r²SCAN gives an In atom (bonded to 5 O; 3.19 Å from the defect) at an O vacancy holding one H (charge +1; as H on metal; the missing O was bonded to 1 In, 1 Ga and 1 Zn; nearest metals Zn at 2.0 Å, Ga at 2.0 Å, In at 2.5 Å, Ga at 2.7 Å and Ga at 3.1 Å) in amorphous InGaZnO4 (remark: such values missed their lab check, which had only other elements; a learned potential made the glass) a quadrupole coupling C_Q of ¹¹⁵In of -217 MHz and a field-gradient asymmetry η of 0.74.
r²SCAN gives an In atom (bonded to 6 O at 2.10 to 2.37 Å) in a-In–Ga–Zn–O with cation ratio In:Ga:Zn = 2:1:1 (defect-free, melt-quenched sample 5) (remark: such values missed their lab check, which had only other elements; a learned potential made the glass) a quadrupole coupling C_Q of ¹¹⁵In of -225 MHz and a field-gradient asymmetry η of 0.63.
r2SCAN with semicore states gives an In atom (bonded to 6 O at 2.10 to 2.39 Å) in a-In–Ga–Zn–O with cation ratio In:Ga:Zn = 4:2:3 (defect-free, melt-quenched sample 1) (remark: such values missed their lab check, which had only other elements; a learned potential made the glass) a quadrupole coupling C_Q of ¹¹⁵In of -246 MHz.
r²SCAN gives an In atom (bonded to 6 O; 3.68 Å from the defect) at an O vacancy holding one H (charge -1; as H on metal; the missing O was bonded to 2 In and 1 Ga; nearest metals In at 1.8 Å, In at 2.1 Å, Ga at 2.1 Å, In at 3.7 Å and Ga at 3.7 Å) in amorphous InGaO_x (In/Ga = 1/1) (remark: such values missed their lab check, which had only other elements; a learned potential made the glass; metals trap two of the electrons, and in HSE06 such forms are almost never as stable as charge +1) a quadrupole coupling C_Q of ¹¹⁵In of -153 MHz and a field-gradient asymmetry η of 0.54.
HSE06 on r2SCAN geometries predicts that an In atom (bonded to 5 O; 3.95 Å from the defect) at interstitial H (charge +1; as a hydroxyl; nearest metals Zn at 2.4 Å, Zn at 2.4 Å, In at 2.5 Å, Zn at 2.8 Å and In at 2.9 Å) in a-In–Ga–Zn–O with cation ratio In:Ga:Zn = 5:1:6 (remark: such values missed their lab check, which had only other elements; a learned potential made the glass) has a quadrupole coupling C_Q of ¹¹⁵In of 205 MHz.
LAK on r2SCAN geometries gives an In atom (bonded to 5 O at 2.10 to 2.23 Å) in a-In–Ga–Zn–O with cation ratio In:Ga:Zn = 4:1:1 (defect-free, melt-quenched sample 3) (remark: such values missed their lab check, which had only other elements; a learned potential made the glass) a quadrupole coupling C_Q of ¹¹⁵In of 289 MHz.
HSE06 on r2SCAN geometries predicts that an In atom (bonded to 6 O at 2.06 to 2.45 Å) in amorphous In-Ga oxide (In:Ga = 3:1) (defect-free, quenched sample 2) (remark: such values missed their lab check, which had only other elements; a learned potential made the glass) has a quadrupole coupling C_Q of ¹¹⁵In of -213 MHz.
LAK on r2SCAN geometries gives an In atom (neighbours O at 2.11, 2.13, 2.13, 2.20 and 2.27 Å; nearest metal In at 3.19 Å; 2.39 Å from the defect) at an O vacancy (charge +2; the missing O was bonded to 4 In; nearest metals In at 2.2 Å, In at 2.4 Å, In at 2.4 Å, In at 2.7 Å and In at 4.0 Å) in amorphous form of In₂O₃ (remark: such values missed their lab check, which had only other elements; a learned potential made the glass) a quadrupole coupling C_Q of ¹¹⁵In of -214 MHz and a field-gradient asymmetry η of 0.47.
r2SCAN with semicore states gives an In atom (bonded to 6 O at 2.11 to 2.38 Å) in amorphous InZnO_x (In/Zn = 1/1) (defect-free, melt-quenched sample 3) (remark: such values missed their lab check, which had only other elements; a learned potential made the glass) a quadrupole coupling C_Q of ¹¹⁵In of -165 MHz.
LAK on r2SCAN geometries gives an In atom (with a share of the trapped electrons; neighbours O at 2.11, 2.14, 2.26 and 2.27 Å; nearest metal In at 3.11 Å; 1.75 Å from the defect) at an O vacancy holding one H (charge -1; as H on metal; the missing O was bonded to 4 In; nearest metals In at 1.7 Å, In at 1.9 Å, In at 2.2 Å, In at 3.1 Å and In at 3.7 Å) in amorphous In-Ga-Zn oxide (In:Ga:Zn = 10:1:1) (remark: such values missed their lab check, which had only other elements; a learned potential made the glass; it may ionize in a larger cell; metals trap two of the electrons, and in HSE06 such forms are almost never as stable as charge +1) a quadrupole coupling C_Q of ¹¹⁵In of 320 MHz and a field-gradient asymmetry η of 0.80.
r²SCAN gives an In atom (bonded to 5 O at 2.10 to 2.20 Å) in amorphous In-Zn oxide (In:Zn = 5:1) (defect-free, quenched sample 2) (remark: such values missed their lab check, which had only other elements; a learned potential made the glass) a quadrupole coupling C_Q of ¹¹⁵In of 229 MHz and a field-gradient asymmetry η of 0.49.